DFT results

formula; system; theory; average effective coordination number of In; average bond length of In [angstrom]; average effective coordination number of Zr; average bond length of Zr [angstrom]; average effective coordination number of O; average bond length of O [angstrom]
antipolar orthorhombic (Pbca) ZrO₂ doped with 6.25 cat.% In, charge-compensated by oxygen vacancies on 1.56% of the O sites; Zr₃₀In₂O₆₃ SQS supercell, one configuration, matched to the polar phase's (001) plane at +2% biaxial strain, own lowest-energy orientation; r2SCAN+rVV10; 6.3; 2.203; 6.7; 2.159; 3.4; 2.159